AlN (Fm-3m), S substituting for N, 1 in 27
functional: DFT (PBE)
unit cell dimension a: 4.127 Å
average distance from the impurity site to the 6 nearest atoms: 2.241 Å
change in average atomic volume: 3.759 %

BaCuZnAs2 (I-4m2, no. 119)
functional: PET-OMat-S (machine-learned potential)
elastic tensor component C44: 21.64 GPa
isotropic Poisson ratio (VRH): 0.324

half-Heusler YAuSn (F-43m, no. 216)
functional: PW91
remark: doubtful: the gap is so narrow that the bands may be crossed or inverted
calculated E_g: 0.04 eV

Ru2GeSi (Pmn21)
functional: PET-OMAD-S (machine-learned potential)
E_form: -0.46 eV atom⁻¹

Ga4SnO8 (C2/m, no. 12)
functional: SevenNet-l3i5 (machine-learned potential)
incompressibility: 142 GPa

SnSi5C6 (P3m1, no. 156), C-site P (PC) (site 6 of 6), 1/24 substitution
functional: DFT-LDA
remark: doubtful
ΔE_sub: 1.89 eV

ordered LiZnAs0.75P0.25 (P-43m, no. 215)
functional: DFT (PBE)
longitudinal sound velocity v_l (polycrystalline): 5.094 km s⁻¹
polycrystalline transverse sound velocity: 3.126 km s⁻¹
Debye temperature Θ_D from the average sound velocity: 397.6 K

zircon-type hafnium orthosilicate(110) surface, 9.4 Å thick
functional: DFT (PBE)
electron affinity χ: 3.45 eV